DFT results

La2ZnO4 (P-1), Se_O (site 4 of 4), 1 in every 16 substituted by WC → calculated largest eigenvalue gap in the neighborhood of the Fermi level 2.838 eV, calculated E_LUMO − E_HOMO 2.838 eV
CrN (I4/mmm), Mn substituting for Cr, 1 in 16 by r2SCAN+rVV10 (remark: doubtful: the moment doesn't fit the electron count, so bands are partly filled on this k-mesh) → total spin moment per cell 0.774 μ_B, largest local magnetic moment (spin contribution) 3.174 μ_B
Fr2MoOCl5 (I4mm), (1 0 0) slab, d_slab = 3.6 Å by BEEF-vdW → calculated band-gap energy 1.16 eV
CaPt3Si (I4mm), (1 0 0) slab, d_slab = 6.0 Å by HSE03 → E_vac − E_F 4.12 eV
SrAu2SiSe4 (I222), (100) surface, 9.8 Å film by HISS → electron affinity (EA) 3.23 eV
Nb2Si3C5 (P3m1), Ge_C (site 3 of 5), 1 in every 20 substituted by PET-MAD-S 1.6 (machine-learned potential) → substitution energy 3.61 eV
Mn2ZnC (R-3m), P substituting for C, 1 in 7 by HSE06 → mean density of states in a window of roughly ±0.4 eV centred on E_F 0.322 states/eV per atom, spin polarisation in the vicinity of the Fermi level -10.50 %, largest local magnetic moment (spin contribution) 3.344 μ_B
Co4Pt3Pd2Ni (P4/mmm) by PBEsol+DMFT → maximum PM-phase persistent d-shell moment 1.623 μ_B, largest equal-time local magnetic moment of any d shell 1.910 μ_B, effective mass enhancement 4.007